Computed values

Q: What does r²SCAN give for a Co_Ni center (site 1 of 4) in MgSc3Ni8 (space group Cm, monoclinic) (site fraction 1/24)?
A: The substitution energy is 0.50 eV.

Task: estimate the HSE06 result for a K_Ba center (site 2 of 4) in Ba7Al13 (space group P-3m1, trigonal) (site fraction 1/14) (remark: doubtful: this method may have relaxed the cell to another structure than the given one).
Answer: substitution energy 1.17 eV

Q: What does r2SCAN+D4 give for a Sb_Te center in KTlTe2 (space group I4/mcm, tetragonal) (site fraction 1/16)?
A: The substitution energy is 1.47 eV.

Q: What does HSE06 give for a Hg_Cd center in Cd3Zn4Se7 (space group R3, rhombohedral) (site fraction 1/6)?
A: The substitution energy is 0.91 eV.

Task: estimate the HSE06 result for a Ga_W center in scheelite-type BaWO4 (space group I41/a, tetragonal) (site fraction 1/8).
Answer: substitution energy 9.44 eV

Task: estimate the r²SCAN result for a Sb_Ge center in BaAuAl2Ge (space group I4mm, tetragonal) (site fraction 1/5).
Answer: substitution energy -0.18 eV

Task: estimate the PBEsol result for a Pb_Mo center in MoPt2 (space group Cmcm, orthorhombic) (site fraction 1/12).
Answer: substitution energy 2.44 eV

Q: What does HSE06 give for a Ti_Hf center in Hf2TaNbGe2 (space group Immm, orthorhombic) (site fraction 1/10) (remark: doubtful: it includes the strain energy of another functional's geometry)?
A: The substitution energy is 0.51 eV.

Task: estimate the TM result for a W_Ti center in ilmenite-type NiTiO3 (site fraction 1/8) (remark: not the ground state; doubtful: it includes the strain energy of another functional's geometry).
Answer: substitution energy 4.17 eV

Q: What does r2SCAN+D3(BJ) give for a Rb_Ba center in LiBaAs (space group P-6m2, hexagonal) (site fraction 1/8)?
A: The substitution energy is 2.32 eV.

Q: What does r2SCAN+SOC give for a Bi_Nb center in Rb2NbCl6 (space group Fm-3m, cubic) (site fraction 1/4)?
A: The substitution energy is 1.83 eV.

Task: estimate the vdW-DF2 result for a Si_Sb center (site 2 of 3) in ordered InAs0.4Sb0.6 (space group Cm, monoclinic) (site fraction 1/9) (remark: doubtful: it includes the strain energy of another functional's geometry).
Answer: substitution energy 1.11 eV